DFT results

Calculations on beta-trigermanium tetranitride (space group P6_3/m) (under biaxial strain of -1% in the (10-10) plane) with DFT-HSE06 yield a calculated bandgap of 3.81 eV.
Calculations on SiO2 (space group P1) with DFT-HSE06 yield a calculated bandgap of 7.55 eV. As measured, SiO2 (hexagonal, P3121) has a band gap of 8.9 eV (direct).
With DFT-r2SCAN, we obtain for MgCd2Se3 (space group Cmc2_1) (under biaxial strain of +2% in the (001) plane) a calculated bandgap of 1.70 eV.
Calculations on Cu3AsS4 (space group P-43m) (under biaxial strain of +3% in the (111) plane) with r²SCAN+SOC yield a calculated bandgap of 0.00 eV. In experiments on unstrained Cu3AsS4 (phase not stated), the band gap is 1.24 eV (298 K).
Calculations on ordered Ge0.4Sn0.6 (space group R3m) (under biaxial strain of +4.5% in the (0001) plane) with DFT-r2SCAN yield a calculated bandgap of 0.00 eV.
Calculations on L12 AuNi3 with DFT-PBEsol yield a calculated bandgap of 0.00 eV.
Calculations on ordered BaZr0.5Ti0.5N2 (space group P4mm) (under biaxial strain of +2.4% in the (001) plane) with DD-RSH-CAM yield a calculated bandgap of 2.36 eV.
Calculations on MgB2GeN4 (space group I-42m) (+1.2% uniaxial strain along [100]) with DFT-PBEsol yield a calculated bandgap of 3.00 eV.
With DFT-HSE06, we obtain for PbSi7C8 (space group F-43m) a calculated bandgap of 2.30 eV.
Calculations on Pb3Ge2Si (space group P3m1) with DFT-PBEsol yield a calculated bandgap of 0.00 eV.
Calculations on YCo2Ge2 (space group I4/mmm) (under biaxial strain of +3% in the (001) plane) with BEEF-vdW yield a calculated bandgap of 0.00 eV.
Calculations on Sc2AlN3 (space group C2/c) with DFT (LDA) yield a calculated bandgap of 0.43 eV.